HSE06-D3//r2SCAN+rVV10 gives XeF2 adsorbed on fluorinated α-Al2O3(0001), with 15.3 bridging F per nm² (coverage 0.73 per nm², intact) (remark: not checked against measurements) an adsorption energy (negative if bound) of -0.30 eV. r2SCAN ΔSCF predicts that a metal with a share of the trapped electrons at interstitial H (charge -1; with two electrons trapped on metals) in underdense amorphous InGaZnO4 of density 5.24 g/cm³ (remark: not checked against measurements; a learned potential made the glass; some sites may ionize in a larger cell; some sites aren't minima in HSE06; most sites include a lasting rearrangement of the glass; most sites are probably less stable than at charge +1) has a scatter (1σ) of the core-level In 3d binding-energy shift (over 35 sites where that is In) of 0.39 eV.